Simulation summary

Q: What does HSEsol give for MgZn2S3 (space group Cmc21)?
A: The theoretical Eg is 3.76 eV.